compound, space group, theory, E_form [eV per atom]
PdCuSn2, P3m1, MACE-MPA-0 (machine-learned potential), -0.27